We ran r2SCAN, with independent particles on CaFe3Al9 in C2/m and found that its film's extinction coefficient k at 193 nm is 2.50, its film's refractive index n at 193 nm is 0.96 and its thickness for an optical density of 3 at 193 nm is 45 nm.
When cubic Zn₄B₆O₁₃ in I-43m (bands: hse06, direction: fastest, kelvin: 300, field: 300, length: 50, mass: 0.335, alpha: 0.47) is calculated with ensemble Monte Carlo (on r2SCAN's valleys corrected by HSE06, with an input set by hand) (remark: with an input chosen by hand), the drift velocity of electrons at 300 kV/cm is 1.70 10⁷ cm/s, the mean energy of electrons at 300 kV/cm is 0.103 eV, the mean velocity of electrons over their first 50 nm at 300 kV/cm is 1.65 10⁷ cm/s and the electron mobility along the field by Monte Carlo is 160 cm²/(V s).